Simulation summary

[r2SCAN-L] Ti3VRu4 [Im-3m, cubic] (remark: doubtful: it includes the strain energy of another functional's geometry): energy of mixing from VRu and TiRu in the Pm-3m structure = 3.709 meV/atom